With GLLB-SC, we obtain for ordered Ge₀.₅Si₀.₅O₂ (P2₁/c, #14) (under uniaxial strain of +2% in the [001] direction, other dimensions fixed) a hole mass (harmonic mean over directions) of 1.553 m_e. With r2SCAN meta-GGA, we obtain for delafossite AgAlO₂ (R3̄m, #166) (remark: doubtful) a hole mass (harmonic mean over directions) of 1.285 m_e. Calculations on Na₂CuF₄ (P2₁/c, #14) (under biaxial strain of -0.75% in the (100) plane) with DFT (PBEsol) (remark: doubtful) yield a hole mass (harmonic mean over directions) of 6.748 m_e. With r²SCAN+rVV10, we obtain for InGaAl4N6 (Cm) (+1.6% biaxial strain in the (100) plane) (remark: doubtful) a hole mass (harmonic mean over directions) of 0.962 m_e. With rev-vdW-DF2, we obtain for SrO (P4/nmm, #129) (remark: doubtful) a hole mass (harmonic mean over directions) of 1.478 m_e. With DFT (PBE), we obtain for antifluorite Li2Te (Fm-3m) (at 1 GPa) a hole mass (harmonic mean over directions) of 0.457 m_e. With DFT (PBEsol), we obtain for CsLuS2 (R-3m) a hole mass (harmonic mean over directions) of 0.486 m_e. Calculations on TiSnS2Se2 (P3m1) with r2SCAN meta-GGA yield a hole mass (harmonic mean over directions) of 0.202 m_e. With DFT-LDA, we obtain for cubic AlP a hole mass (harmonic mean over directions) of 0.347 m_e. Calculations on InGaAlP₃ (P3m1, #156) (under biaxial strain of +1% in the (0001) plane) with DFT (PBEsol) yield a hole mass (harmonic mean over directions) of 0.224 m_e, an energy relative to the unstrained cell of 2.152 meV/atom and a mean in-plane stress, positive in tension of 1.610 GPa. With rev-vdW-DF2, we obtain for PtGeO₂ (P4mm, #99) (remark: doubtful) a hole mass (harmonic mean over directions) of 1.575 m_e. Calculations on ordered W₀.₇₅Mo₀.₂₅O₃ (Pmm2, #25) with r2SCAN meta-GGA (remark: doubtful) yield a hole mass (harmonic mean over directions) of 1.612 m_e. With GFN1-xTB (tight binding), we obtain for ZrTi3O8 (P-4m2) (at 16 GPa) (remark: doubtful) a hole mass (harmonic mean over directions) of 1.079 m_e. Calculations on Si3GeN4SeO (P1) (+0.75% biaxial strain in the (100) plane) with revTPSS (remark: doubtful) yield a hole mass (harmonic mean over directions) of 1.851 m_e. With DFT (PBE), we obtain for Ga₂Al₃P₃As₂ (Cm, #8) (under biaxial strain of -3% in the (100) plane) a hole mass (harmonic mean over directions) of 0.249 m_e, an energy relative to the unstrained cell of 20.18 meV/atom and a mean in-plane stress, positive in tension of -5.000 GPa. Calculations on Sn2GeSiN4 (Pmc21) with optB88-vdW (remark: doubtful) yield a hole mass (harmonic mean over directions) of 0.463 m_e. Calculations on BeCd₃S₃Se (R3m, #160) with DFT (PBEsol) yield a hole mass (harmonic mean over directions) of 0.322 m_e. Calculations on Rb₂MoO₄ (C2/m, #12) (under uniaxial strain of +3% in the [100] direction, other dimensions fixed) with DFT (PBE) yield a hole mass (harmonic mean over directions) of 4.479 m_e, an energy relative to the unstrained cell of 1.915 meV/atom and a uniaxial stress, positive in tension of 1.009 GPa. With r2SCAN meta-GGA, we obtain for Zn₅S₂Se₂Te (I4̄m2, #119) (remark: doubtful) a hole mass (harmonic mean over directions) of 0.352 m_e. Calculations on Sr₂BN₂Br (R3̄m, #166) with DFT (PBE) (remark: doubtful) yield a hole mass (harmonic mean over directions) of 3.394 m_e. Calculations on CsCu₂I₃ (Cmcm, #63) (under biaxial strain of +1.5% in the (010) plane) with DFT (PBE) yield a hole mass (harmonic mean over directions) of 1.454 m_e. With DFT (PBE), we obtain for Sn₂BiTaO₆ (Fm3̄m, #225) a hole mass (harmonic mean over directions) of 0.327 m_e. Calculations on CsO (Immm) (+3% uniaxial strain along [001], other dimensions held) with GLLB-SC yield a hole mass (harmonic mean over directions) of 2.223 m_e. With DFT (PBE), we obtain for SiO₂ (Ima2, #46) (remark: doubtful) a hole mass (harmonic mean over directions) of 3.643 m_e.